First-principles data

At the HSE06 on r2SCAN geometries level, an In atom (bonded to 5 O; 3.80 Å from the defect) at an O vacancy (charge +2; the missing O was bonded to 3 In and 1 Ga; nearest metals In at 2.2 Å, In at 2.3 Å, In at 2.4 Å, Ga at 2.4 Å and In at 3.1 Å) in amorphous 4:1:1 indium-gallium-zinc oxide (remark: such values missed their lab check, which had only other elements; a learned potential made the glass) shows a ¹¹⁵In C_Q of -95 MHz. At the HSE06 on r2SCAN geometries level, an In atom (bonded to 5 O; 2.44 Å from the defect) at an O vacancy holding two H (charge +2; as one H on metal and a hydroxyl; the missing O was bonded to 2 In and 1 Ga; nearest metals Ga at 1.8 Å, In at 2.3 Å, In at 2.4 Å, Ga at 3.2 Å and In at 3.4 Å) in low-density amorphous InGaZnO4 (5.24 g/cm³) (remark: such values missed their lab check, which had only other elements; a learned potential made the glass) shows a ¹¹⁵In C_Q of 259 MHz. According to LAK on r2SCAN geometries, an In atom (neighbours O at 2.02, 2.14, 2.19, 2.26 and 2.29 Å; H at 1.94 Å; nearest metal In at 3.07 Å; 1.94 Å from the defect) at an O vacancy holding two H (charge +2; as one H on metal and a hydroxyl; the missing O was bonded to 3 In and 1 Zn; nearest metals In at 2.0 Å, Zn at 2.1 Å, In at 2.3 Å, In at 2.7 Å and Ga at 3.1 Å) in amorphous 4:2:3 indium-gallium-zinc oxide (remark: such values missed their lab check, which had only other elements; a learned potential made the glass; the sign means little, as η is near 1) has a ¹¹⁵In C_Q of 215 MHz and a quadrupole asymmetry parameter η of 0.91. At the LAK on r2SCAN geometries level, an In atom (bonded to 5 O at 2.06 to 2.26 Å) in amorphous In-Ga oxide (In:Ga = 2:1) (defect-free, quenched sample 2) (remark: such values missed their lab check, which had only other elements; a learned potential made the glass; the sign means little, as η is near 1) shows a ¹¹⁵In C_Q of 286 MHz. At the LAK on r2SCAN geometries level, an In atom (bonded to 5 O; 3.22 Å from the defect) at interstitial H (charge -1; as H on metal; nearest metals Zn at 1.6 Å, In at 2.1 Å, Ga at 2.7 Å, Zn at 2.8 Å and In at 3.2 Å) in amorphous In-Ga-Zn oxide (In:Ga:Zn = 2:1:1) (remark: such values missed their lab check, which had only other elements; a learned potential made the glass; usually not the lowest form at this charge) shows a ¹¹⁵In C_Q of -165 MHz. At the LAK on r2SCAN geometries level, an In atom (bonded to 5 O; 3.99 Å from the defect) at an O vacancy holding two H (charge 0; as two H on metals; the missing O was bonded to 3 In and 1 Ga; nearest metals Ga at 1.9 Å, In at 2.3 Å, In at 2.3 Å, In at 2.4 Å and In at 3.5 Å) in amorphous In-Ga-Zn oxide (In:Ga:Zn = 5:1:3) (remark: such values missed their lab check, which had only other elements; a learned potential made the glass) shows a ¹¹⁵In C_Q of -174 MHz. According to LAK on r2SCAN geometries, an In atom (with a share of the trapped electrons; neighbours O at 2.15, 2.17, 2.28 and 2.40 Å; nearest metal In at 2.83 Å; 1.9 Å from the defect) at an O vacancy (charge 0; the missing O was bonded to 3 In; nearest metals In at 1.8 Å, In at 1.9 Å, In at 2.7 Å, Zn at 3.0 Å and Zn at 3.3 Å) in a-In-Zn-O (cation ratio In:Zn = 1:1) (remark: such values missed their lab check, which had only other elements; a learned potential made the glass) has a ¹¹⁵In C_Q of -263 MHz and a quadrupole asymmetry parameter η of 0.53. At the DFT-r2SCAN level, an In atom (with a share of the trapped electrons; neighbours O at 2.12, 2.14, 2.17 and 2.22 Å; nearest metal Ga at 2.75 Å; 3.86 Å from the defect) at interstitial H (charge -1; as a hydroxyl; nearest metals Ga at 2.5 Å, Ga at 2.7 Å, In at 2.8 Å, In at 3.0 Å and Ga at 3.2 Å) in amorphous In-Ga-Zn oxide (In:Ga:Zn = 2:3:1) (remark: such values missed their lab check, which had only other elements; a learned potential made the glass; it may ionize in a larger cell; metals trap two of the electrons, and in HSE06 such forms are almost never as stable as charge +1; the sign means little, as η is near 1) shows a ¹¹⁵In C_Q of 213 MHz and a quadrupole asymmetry parameter η of 0.89. At the HSE06 on r2SCAN geometries level, an In atom (bonded to 7 O at 2.13 to 2.63 Å) in amorphous 10:1:1 indium-gallium-zinc oxide (pristine, quenched model 4) (remark: such values missed their lab check, which had only other elements; a learned potential made the glass) shows a ¹¹⁵In C_Q of 178 MHz. At the HSE06 on r2SCAN geometries level, an In atom (bonded to 5 O at 2.09 to 2.17 Å) (the higher in coupling of 2 such) in a-In2O3 (pristine, quenched model 3) (remark: such values missed their lab check, which had only other elements; a learned potential made the glass) shows a ¹¹⁵In C_Q of 134 MHz. According to LAK on r2SCAN geometries, an In atom (bonded to 6 O; 2.45 Å from the defect) at interstitial H (charge -1; as H on metal; nearest metals Ga at 1.5 Å, In at 2.3 Å, In at 2.5 Å, In at 3.3 Å and Ga at 3.4 Å) in amorphous In-Ga oxide (In:Ga = 3:1) (remark: such values missed their lab check, which had only other elements; a learned potential made the glass; usually not the lowest form at this charge; includes a lasting rearrangement of the glass) has a ¹¹⁵In C_Q of -261 MHz. According to HSE06 on r2SCAN geometries, an In atom (neighbours O at 2.03, 2.09, 2.11, 2.26 and 2.28 Å; nearest metal In at 2.99 Å; 2.39 Å from the defect) at interstitial H (charge +1; as a hydroxyl; nearest metals In at 2.4 Å, Zn at 2.5 Å, In at 2.6 Å, Zn at 2.9 Å and In at 3.2 Å) in a-In-Zn-O (cation ratio In:Zn = 5:1) (remark: such values missed their lab check, which had only other elements; a learned potential made the glass) has a ¹¹⁵In C_Q of 333 MHz and a quadrupole asymmetry parameter η of 0.28.